SevenNet-0 (machine-learned potential) run on Ta3LiO8 (space group Cm, monoclinic) finished: Debye temperature from elastic constants = 360.8 K
r2SCAN run on TiCuAl2 (space group P4/mmm) finished: Debye temperature from elastic constants = 567.4 K
PBEsol run on Ba2AgAs (space group R-3m) finished: Debye temperature from elastic constants = 151.7 K
PBEsol run on Ta2WNbC4 (space group Cmmm) finished: Debye temperature from elastic constants = 621.2 K
HSE06 run on Ba4N2HI (space group R-3m, rhombohedral) finished: Debye temperature from elastic constants = 205.9 K
PBEsol run on Ga5In2P3As4 (space group R3m, rhombohedral) finished: Debye temperature from elastic constants = 325.8 K
HISS run on PtTa (space group P4/mmm, tetragonal) finished: Debye temperature from elastic constants = 358.1 K
PBEsol run on BiPb2YO6 (space group C2/m, monoclinic) finished: Debye temperature from elastic constants = 323.8 K
PBEsol+D3(BJ) run on ordered ZnS0.25Se0.25Te0.5 (space group P3m1, trigonal) finished: Debye temperature from elastic constants = 241.2 K
PBEsol run on ordered Zr0.5Ti0.25Hf0.25O2 (space group Imm2, orthorhombic) finished: Debye temperature from elastic constants = 579.0 K
PBEsol run on HfZr2GeO8 (space group C2/m) finished: Debye temperature from elastic constants = 573.7 K
PBEsol run on AlTi3B4 (space group Pmmm, orthorhombic) finished: Debye temperature from elastic constants = 978.0 K
PBEsol run on GaCuTiSc (space group P4mm, tetragonal) finished: Debye temperature from elastic constants = 345.2 K
PET-OMAD-S (machine-learned potential) run on Al2GaIn3As6 (space group Pmm2, orthorhombic) finished: Debye temperature from elastic constants = 270.8 K
HISS run on CsBrCl2 (space group R-3m) finished: Debye temperature from elastic constants = 126.0 K
LDA run on Sr2CaSe3 (space group P-3m1) finished: Debye temperature from elastic constants = 293.3 K